At the rVV10+SOC level, the (111) surface plane of Fe3As (Pm-3m, No. 221) (4.1-Å-thick slab) shows a magnetic moment of 1.58 μB per atom.